First-principles data

| crystal | space group | system | theory | remark | result |
|---|---|---|---|---|---|
| aqueous-phase Si–N bond rupture by the HF2⁻ ion at a corner Si(NH2)-NH linkage (silicon nitride modelled as a Si4(NH)6 cage with H on its other corners) | - | 1 M etchant, 3 more waters treated explicitly, associative channel | r2SCAN-D4/SMD//B3LYP-D4 | this method missed its lab check; ωB97M-V's Si-N barriers are far below those from measured etch rates | Gibbs energy of activation at 25 °C taken as the largest increase from the reactants or any preceding minimum 32.8 kJ mol⁻¹; log₁₀(k_TST/s⁻¹) per bond (25 °C, [etchant] = 1 M) 7.1 |
| a free-standing (101) film of 6 cation layers cut from tetragonal (P42/nmc) ZrO2 | - | indexed on a 3.6 × 3.6 × 5.2 Å cell, bare, doped with 2 Gd for Zr and 1 O vacancy per 45 Å² cell, dopants in the outermost cation layer | r2SCAN on r2SCAN+rVV10 geometries | not checked against measurements | solution energy relative to bixbyite Gd2O3 and monoclinic ZrO2 -0.732 eV per Gd; doping-induced change in the vacuum level difference (dopant-side surface minus opposite surface) -0.13 eV |
| wurtzite aluminium nitride | P63mc | O at an interstitial site, charge state +1, 1 unpaired electron, free-carrier scattering neglected, defect concentration 1×10²⁰ cm⁻³, directionally averaged | HSE06 (partly with r2SCAN force constants) + T-matrix and Boltzmann transport | the same calculation in r2SCAN missed its lab check on dopants that give free carriers; the defect's scattering is probably a little low; leaves out scattering by the defect's spin or reorientation | lattice contribution to the thermal conductivity at 200 K 299 W m-1 K-1; lattice contribution to the thermal conductivity at 400 K 138 W m-1 K-1; lattice contribution to the thermal conductivity at 600 K 93.1 W m-1 K-1 |
| low-density a-InGaZnO4 (ρ = 5.53 g/cm³) | - | Ga atom (bonded to 5 O; 3.53 Å from the defect) at an O vacancy holding one H (charge +1; as H on metal; the missing O was bonded to 1 In and 2 Ga; nearest metals Ga at 1.7 Å, In at 2.2 Å, Ga at 2.5 Å, Zn at 3.0 Å and Ga at 3.5 Å) | HSE06 on r2SCAN geometries | such values missed their lab check; a learned potential made the glass | quadrupole interaction constant C_Q of the ⁷¹Ga nucleus -25.6 MHz |